compound; space group; case; method; result
MgV2S4; Imm2, no. 44; 4 GPa; PBEsol+DMFT; "largest screened d-shell local moment in the paramagnetic phase 0.000 μB; highest instantaneous on-site magnetic moment of the d electrons 1.814 μB"
TiPd6Ge6; P6/mmm; -; PBEsol; calculated band gap E_g 0.0 eV